With GGA-PBEsol, we obtain for HfTaCu2 in P-6m2 a lowest zone-center optical phonon frequency (negative if imaginary) of 47.80 cm⁻¹.